crystal; system; theory; remark; ΔEf w.r.t. 0.25 SrTiO3 + 0.75 BaTiO3 (both perovskite) [meV per formula unit]
perovskite superlattice with SrTiO3 and BaTiO3 layered parallel to the (111) plane; 1 and 3 cation planes in turn, stress-free; HSE06 on r2SCAN+rVV10 geometries; not checked against measurements; 26.6